{"formula": "YPd2B2C (yttrium palladium borocarbide)", "sg": "#139", "case": "(112) surface plane, B termination above YPd2C", "xc": "r2SCAN", "shift of the outer B atoms toward the vacuum, relative to the slab midplane [Å]": -0.21}